Computed values

BeSe in F-43m, extrinsic stacking fault (ESF) on (111), repeated every 48 Å | HSE06 on r2SCAN geometries | calculated band gap without the fault: 3.487 eV
ZnS in F-43m, coherent twin interface on the (111) plane, a rotation twin, under 2% tensile biaxial strain in the plane, repeated every 34 Å | HSE06 on r2SCAN geometries (remark: not checked against measurements) | calculated band gap without the fault: 3.122 eV
Ge in Fd-3m, coherent twin interface on the (111) plane, repeated every 36 Å | TASK on r2SCAN geometries (remark: not checked against measurements) | calculated band gap without the fault: 0.812 eV
GaAs in P63mc, I2 stacking fault on (0001), repeated every 53 Å | HSE06 on r2SCAN geometries | calculated band gap without the fault: 1.354 eV
InAs in F-43m, APB on (110), after sliding sideways from the ideal structure, under 3% compressive strain along the plane's normal, counting the work against that constant stress, repeated every 30 Å | HSE06 on r2SCAN geometries (remark: not checked against measurements; the cell has little or no gap) | calculated band gap without the fault: 0.369 eV
AlAs in F-43m, extrinsic stacking fault (ESF) on (111), repeated every 52 Å | HSE06 on r2SCAN geometries | calculated band gap without the fault: 2.088 eV
SiC in P63mc, inversion boundary (IDB* model) with (11-20) boundary plane, repeated every 29 Å | TASK on r2SCAN geometries (remark: not checked against measurements) | calculated band gap without the fault: 3.053 eV
C in Fd-3m, coherent twin interface on the (111) plane, repeated every 35 Å | r2SCAN (remark: not checked against measurements) | calculated band gap without the fault: 4.358 eV
InP in F-43m, coherent twin interface on the (111) plane, a rotation twin, under 3% tensile strain along the plane's normal, counting the work against that constant stress, repeated every 35 Å | HSE06 on r2SCAN geometries (remark: not checked against measurements) | calculated band gap without the fault: 1.088 eV
CdS in F-43m, coherent twin interface on the (111) plane, a rotation twin, repeated every 34 Å | HSE06 on r2SCAN geometries (remark: not checked against measurements) | calculated band gap without the fault: 2.108 eV
Si in Fd-3m, intrinsic stacking fault (ISF) on (111), under 2% compressive biaxial strain in the plane, repeated every 44 Å | HSE06 on r2SCAN geometries (remark: not checked against measurements) | calculated band gap without the fault: 0.950 eV
InN in P63mc, inversion boundary (IDB* model) with (11-20) boundary plane, repeated every 30 Å | HSE06 on r2SCAN geometries (remark: not checked against measurements) | calculated band gap without the fault: 0.676 eV
GaP in P63mc, I2 stacking fault on (0001), repeated every 51 Å | HSE06 on r2SCAN geometries | calculated band gap without the fault: 2.179 eV